Simulation summary

* SrZnNF (space group P4/nmm): PET-MAD-S 1.6 (machine-learned potential) formation energy -1.79 eV/atom
* ordered Mg$_{0.25}$Zn$_{0.75}$F$_2$ (space group #71), neutral Zn vacancy (V$_\text{Zn}$) (site 1 of 2), periodic cell with 36 atoms: DFT (r2SCAN) mean outward shift of the defect site's first shell of neighbours 0.127 Å, largest shift of a host atom 0.165 Å
* HfSi$_2$N$_4$ (space group #122): DFT-PBEsol density 6.652 g/cm³, mean distance to the nearest neighbour 1.792 Å, lattice constant a 7.098 Å, lattice constant c 5.762 Å, mean distance from Hf to its 4 nearest neighbours 2.118 Å
* Na2BaMgPNO8 (space group P3): DFT-PBE volume 12.2 Å³/atom
* YScInN$_3$ (space group #156), Pb substitutional on In (Pb$_\text{In}$), site fraction 1/4: DFT (LDA) (remark: doubtful: the moment doesn't fit the electron count, so bands are partly filled on this k-mesh) net spin moment of the cell 0.521 μB, largest spin moment on one atom 0.101 μB
* WCrAl$_{10}$ (space group #149), Ga substitutional on Al (Ga$_\text{Al}$) (site 2 of 5), site fraction 1/30: DFT-PBE lattice constant a 4.878 Å, lattice constant c 8.818 Å, mean distance from the doped site to its 12 nearest neighbours 2.805 Å, change in volume per atom 0.129 %
* NiSi$_2$ (space group #225), As substitutional on Si (As$_\text{Si}$), site fraction 1/16: DFT (r2SCAN) lattice constant a 5.421 Å, mean distance from the doped site to its 4 nearest neighbours 2.404 Å, change in volume per atom 1.891 %
* ordered Ga$_{0.5}$Al$_{0.5}$N (space group #156), neutral Al self-interstitial (Al$_\text{i}$), biaxially strained by +2% in the (0001) plane, supercell of 32 atoms, pure-element chemical potentials: DFT (r2SCAN) formation energy 7.56 eV
* ordered HgS$_{0.4}$Se$_{0.4}$Te$_{0.2}$ (space group #44): DFT-PBEsol (remark: without LO-TO splitting) highest zone-center phonon frequency 245 cm-1
* ZnAlInSe$_4$ (space group #82), neutral Al antisite on the In site (Al$_\text{In}$), periodic cell with 35 atoms: DFT (r2SCAN) mean outward shift of the defect site's first shell of neighbours -0.182 Å, largest shift of a host atom 0.184 Å
* Th2N2BrCl (space group P21/m), Te substituting for Br, 1 in 4: DFT-PBEsol substitution energy 2.81 eV
* In$_4$Ga$_2$P$_3$As$_3$ (space group #1), neutral In vacancy (V$_\text{In}$) (site 1 of 4), relative to the pure elements, supercell of 24 atoms: DFT-PBEsol (remark: doubtful) formation energy 3.42 eV